Simulation summary

SevenNet-l3i5 (machine-learned potential) predicts that monoclinic Pb2RuNaO6(0 0 1) surface (#14) (16.1 Å film) has a surface energy per unit area of 0.39 J/m2.